Computed values

1. Na3Li3Bi2 in P-6m2, Sb substituting for Bi (next to 2 Li and 9 Na), 1 in 6: revPBE+D3(BJ) (remark: doubtful: it includes the strain energy of another functional's geometry) substitutional energy -0.4 eV
2. delafossite PdCoO2 in R-3m, (11-20) surface, 7.2 Å film: DFT (PBE) surface energy 1.4 J/m²
3. WSSe in P3m1, nanosheet, 2-layer stack: HSE06@PBE (remark: doubtful) conduction band minimum below the vacuum level 4.4 eV
4. Zr<sub>3</sub>Cu<sub>4</sub>Si<sub>2</sub> in P-62m, arsenic-on-silicon substitution (As<sub>Si</sub>), 25% As substitution: revTPSS average DOS within approximately ±0.4 eV of the Fermi level 0.419 states/eV per atom
5. W3MoTe7Se in Pm: PBE+D3(BJ) average DOS within approximately ±0.4 eV of the Fermi level 0.308 states/eV per atom, alloy formation enthalpy from the Pm parent compounds W<sub>3</sub>MoTe<sub>8</sub> and W<sub>3</sub>MoSe<sub>8</sub> 18.98 meV per atom
6. CoFe (100) surface in Cmmm, 9.9-Å-thick slab: DFT (PBE) magnetic moment 2.3 μB per atom
7. Si<sub>2</sub>CGe in R3m, gallium-on-silicon substitution (Ga<sub>Si</sub>) (3-fold site), 1 out of 14: DFT-LDA (remark: doubtful) average DOS within approximately ±0.4 eV of the Fermi level 0.192 states/eV per atom
8. LaCuOS (11-20) surface in P-6m2, 4.0-Å-thick slab: PBE+U+D3 theoretical band gap 2.8 eV; vs measured: bulk LaCuOS (tetragonal, P4/nmm): band gap = 3.14 eV (direct)
9. Mg2SSe in R3m, In substituting for Mg (next to 3 S and 1 Se), 1 in 14: HSE06 hybrid DFT theoretical maximum bandgap in the neighbourhood of the Fermi energy 2.137 eV, theoretical HOMO-LUMO gap 0.552 eV, total spin magnetic moment of the cell 0.981 μB, largest local magnetic moment (spin contribution) 0.300 μB
10. α-NaH<sub>2</sub>N in Fddd, neutral sodium self-interstitial (Na<sub>i</sub>), 32 atoms/cell: PBE+D3(BJ) (remark: doubtful) total spin magnetic moment of the cell 0.180 μB, largest local magnetic moment (spin contribution) 0.009 μB
11. ScAgSn in P31m, indium-on-tin substitution (In<sub>Sn</sub>) (next to 6 Ag and 3 Sc), 1 out of 9: DFT (PBEsol) average DOS within approximately ±0.4 eV of the Fermi level 0.342 states/eV per atom
12. GaBAsSb in R3m, neutral arsenic on the antimony site (As<sub>Sb</sub>), 28-atom cell, chemical potentials of the pure elements: DFT-LDA formation enthalpy 0.0 eV
13. RhIrO<sub>4</sub> in Cmmm, neutral oxygen vacancy (V<sub>O</sub>) (next to 2 Ir and 1 Rh), 24 atoms/cell: DFT (PBE) average outward movement of the atoms coordinating the defect site -0.108 Å, maximum host-atom displacement 0.168 Å
14. Hf<sub>5</sub>N<sub>5</sub>O<sub>2</sub> in C2/m, zirconium-on-hafnium substitution (Zr<sub>Hf</sub>) (next to 4 N and 2 O), 1 out of 15: r2SCAN meta-GGA average DOS within approximately ±0.4 eV of the Fermi level 0.100 states/eV per atom
15. Sb<sub>2</sub>SeS<sub>2</sub>, nanosheet: PBE+D3 (remark: doubtful: it includes the strain energy of another functional's geometry) ΔE<sub>mix</sub> vs. isostructural 2D Sb<sub>2</sub>Se<sub>3</sub> and 2D Sb<sub>2</sub>S<sub>3</sub> 24.72 meV per atom
16. TaNb3P3N in Pm: r2SCAN meta-GGA average nearest-neighbor distance around N (CN = 6) 2.372 Å, average nearest-neighbor distance around P (CN = 6) 2.507 Å